Computed values

With LDA, we obtain for CdGaSn$_{2}$ (#123) (lattice fixed to that of InGaSn$_{2}$) (remark: doubtful: it relaxed to a cell whose proportions differ from the given one's by over 8%) a density of states within about 0.2 eV of the Fermi level of 0.454 states/eV per atom and a mean Fermi velocity of 10.66 10⁵ m/s.
Calculations on Pd2Ag2Zn (I4/mmm) with r²SCAN-L yield a density of states within about 0.2 eV of the Fermi level of 0.244 states/eV per atom.
With PBEsol, we obtain for OSe$_{2}$VY (#12) (at p = 5 GPa) a density of states within about 0.2 eV of the Fermi level of 0.703 states/eV per atom, a spin polarisation near the Fermi level of 93.37 % and a largest spin moment on one atom of 1.678 μB.
With HSE12s, we obtain for A7 elemental antimony (+3% biaxial strain parallel to (10-10)) a density of states within about 0.2 eV of the Fermi level of 0.059 states/eV per atom, an energy relative to the unstrained cell of 10.26 meV/atom and a mean in-plane stress, positive in tension of 1.694 GPa.